Calculated properties

| Compound | System | Functional | Remark | Rate coefficient for ionization by electron impact (Maxwell–Boltzmann distribution, k_BT_e = 2 eV) [m³/s] | Rate coefficient for ionization by electron impact (Maxwell–Boltzmann distribution, k_BT_e = 3 eV) [m³/s] | Rate coefficient for ionization by electron impact (Maxwell–Boltzmann distribution, k_BT_e = 5 eV) [m³/s] | Rate coefficient for ionization by electron impact (Maxwell–Boltzmann distribution, k_BT_e = 10 eV) [m³/s] |
|---|---|---|---|---|---|---|---|
| gaseous Zn(NiPr2) | name: (diisopropylamido)zinc | binary-encounter-Bethe (BEB) theory on Hartree-Fock orbitals with an ωB97M-V threshold | not checked against measurements | 9.1e-16 | 5.4e-15 | 3e-14 | 1.5e-13 |
| gaseous AlMe3(NH3) | name: amminetrimethylaluminium | binary-encounter-Bethe (BEB) theory on Hartree-Fock orbitals with an ωB97M-V threshold | not checked against measurements | 6e-16 | 4.2e-15 | 2.5e-14 | 1.2e-13 |
| gaseous MoO2Br2 | name: dibromodioxomolybdenum | binary-encounter-Bethe (BEB) theory on Hartree-Fock orbitals with an ωB97M-V threshold | not checked against measurements; Hartree-Fock's electronic state may differ from DFT's | 1.7e-16 | 1.8e-15 | 1.4e-14 | 8.2e-14 |
| gaseous Ru(CO)3(OH2) | name: aquatricarbonylruthenium | binary-encounter-Bethe (BEB) theory on Hartree-Fock orbitals with an ωB97M-V threshold | not checked against measurements; Hartree-Fock's electronic state may differ from DFT's | 9.8e-16 | 5.2e-15 | 2.5e-14 | 1.1e-13 |
| gaseous BCl2(OH2) | name: aquadichloroboron | binary-encounter-Bethe (BEB) theory on Hartree-Fock orbitals with an ωB97M-V threshold | not checked against measurements | 5.3e-16 | 3.1e-15 | 1.7e-14 | 7.8e-14 |
| gaseous Ta(O)H | name: hydridooxotantalum | binary-encounter-Bethe (BEB) theory on Hartree-Fock orbitals with an ωB97M-V threshold | not checked against measurements; Hartree-Fock's electronic state may differ from DFT's; a ground state's spin is unsure | 4.5e-16 | 2.7e-15 | 1.4e-14 | 5.8e-14 |
| gaseous Os(OH)2 | name: dihydroxoosmium | binary-encounter-Bethe (BEB) theory on Hartree-Fock orbitals with an ωB97M-V threshold | not checked against measurements; its ionization threshold is unsure; Hartree-Fock's electronic state may differ from DFT's; a ground state's spin is unsure | 3e-16 | 2.1e-15 | 1.2e-14 | 6.1e-14 |
| gaseous GeCl2(OEt) | name: dichloro(ethoxo)germanium | binary-encounter-Bethe (BEB) theory on Hartree-Fock orbitals with an ωB97M-V threshold | not checked against measurements | 2.5e-16 | 2.3e-15 | 1.7e-14 | 9.7e-14 |
| gaseous Co(MeCp) | name: (methylcyclopentadienyl)cobalt | binary-encounter-Bethe (BEB) theory on Hartree-Fock orbitals with an ωB97M-V threshold | not checked against measurements; Hartree-Fock's electronic state may differ from DFT's | 1.2e-15 | 6e-15 | 2.8e-14 | 1.2e-13 |
| gaseous AlH(nBu) | name: butylhydridoaluminium | binary-encounter-Bethe (BEB) theory on Hartree-Fock orbitals with an ωB97M-V threshold | not checked against measurements | 1e-15 | 5.3e-15 | 2.6e-14 | 1.1e-13 |
| gaseous Ni(O2CH)2 | name: bis(formato)nickel | binary-encounter-Bethe (BEB) theory on Hartree-Fock orbitals with an ωB97M-V threshold | not checked against measurements; Hartree-Fock's electronic state may differ from DFT's; a ground state's spin is unsure | 1e-16 | 1.1e-15 | 8.6e-15 | 5.5e-14 |
| gaseous ZrH2F2 | name: difluorodihydridozirconium | binary-encounter-Bethe (BEB) theory on Hartree-Fock orbitals with an ωB97M-V threshold | not checked against measurements; Hartree-Fock's electronic state may differ from DFT's | 9.2e-17 | 9e-16 | 6.7e-15 | 3.9e-14 |
| gaseous SeO(OH)2 | name: dihydroxooxoselenium | binary-encounter-Bethe (BEB) theory on Hartree-Fock orbitals with an ωB97M-V threshold | not checked against measurements | 7.4e-17 | 7.8e-16 | 6.4e-15 | 4.1e-14 |
| gaseous Sn(SiH3)2 | name: bis(silyl)tin | binary-encounter-Bethe (BEB) theory on Hartree-Fock orbitals with an ωB97M-V threshold | not checked against measurements | 1.1e-15 | 6.3e-15 | 3.1e-14 | 1.3e-13 |
| gaseous SiH2(PMe3) | name: dihydrido(trimethylphosphine)silicon | binary-encounter-Bethe (BEB) theory on Hartree-Fock orbitals with an ωB97M-V threshold | not checked against measurements | 1.4e-15 | 7.1e-15 | 3.3e-14 | 1.4e-13 |
| gaseous CH2Ph | name: benzyl radical | binary-encounter-Bethe (BEB) theory on Hartree-Fock orbitals with an ωB97M-V threshold | not checked against measurements | 6.4e-16 | 3.9e-15 | 2.1e-14 | 1e-13 |
| gaseous SiH(vinyl) | name: hydrido(vinyl)silicon | binary-encounter-Bethe (BEB) theory on Hartree-Fock orbitals with an ωB97M-V threshold | not checked against measurements | 5.5e-16 | 3.5e-15 | 1.8e-14 | 7.7e-14 |
| gaseous AsOF3 | name: trifluorooxoarsenic | binary-encounter-Bethe (BEB) theory on Hartree-Fock orbitals with an ωB97M-V threshold | not checked against measurements | 2.8e-17 | 3.5e-16 | 3.5e-15 | 2.6e-14 |
| gaseous Ru(tBu-dad) | name: (1,4-di-tert-butyl-1,4-diazabutadiene)ruthenium | binary-encounter-Bethe (BEB) theory on Hartree-Fock orbitals with an ωB97M-V threshold | not checked against measurements; its ionization threshold is unsure; Hartree-Fock's electronic state may differ from DFT's; a ground state's spin is unsure | 2.7e-15 | 1.2e-14 | 5.8e-14 | 2.6e-13 |
| gaseous BHI | name: hydridoiodoboron | binary-encounter-Bethe (BEB) theory on Hartree-Fock orbitals with an ωB97M-V threshold | not checked against measurements | 4.6e-16 | 3e-15 | 1.6e-14 | 6.9e-14 |
| gaseous IrFCl2 | name: dichlorofluoroiridium | binary-encounter-Bethe (BEB) theory on Hartree-Fock orbitals with an ωB97M-V threshold | not checked against measurements; Hartree-Fock's electronic state may differ from DFT's | 1.3e-16 | 1.4e-15 | 1.1e-14 | 6.7e-14 |
| gaseous RhH(PF3)3 | name: hydridotris(trifluorophosphine)rhodium | binary-encounter-Bethe (BEB) theory on Hartree-Fock orbitals with an ωB97M-V threshold | not checked against measurements; Hartree-Fock's electronic state may differ from DFT's | 2.7e-16 | 2.1e-15 | 1.5e-14 | 9.3e-14 |
| gaseous ZnCl(NC4H8) | name: chloro(pyrrolidino)zinc | binary-encounter-Bethe (BEB) theory on Hartree-Fock orbitals with an ωB97M-V threshold | not checked against measurements | 5.3e-16 | 3.7e-15 | 2.3e-14 | 1.2e-13 |
| gaseous Mo(NtBu)(NMe2)2 | name: (tert-butylimido)bis(dimethylamido)molybdenum | binary-encounter-Bethe (BEB) theory on Hartree-Fock orbitals with an ωB97M-V threshold | not checked against measurements; Hartree-Fock's electronic state may differ from DFT's; a ground state's spin is unsure | 2.5e-15 | 1.2e-14 | 5.5e-14 | 2.5e-13 |